First-principles data

r2SCAN meta-GGA run on Cu2InBTe4 (space group I-4) finished: hole mass (harmonic mean over directions) = 0.203 m_e, highest zone-centre vibration of the computed cell = 469.0 cm⁻¹